[dielectric-dependent PBE0] amorphous InLaO₃–4H-SiC interface (remark: a learned potential made the glass): calculated forbidden gap width of the dielectric = 3.831 eV
[dielectric-dependent PBE0] amorphous Y₀.₆Al₀.₄O₀.₉₁N₀.₃₉–Si interface (remark: a learned potential made the glass; this method failed its lab check): calculated forbidden gap width of the dielectric = 4.288 eV
[dielectric-dependent PBE0] amorphous La₀.₇Sc₀.₃O₁.₂₉N₀.₁₄–GaN interface (remark: a learned potential made the glass): calculated forbidden gap width of the dielectric = 3.939 eV
[dielectric-dependent PBE0] amorphous Zn₀.₈La₀.₂O₁.₁–GaN interface (remark: a learned potential made the glass): calculated forbidden gap width of the dielectric = 3.637 eV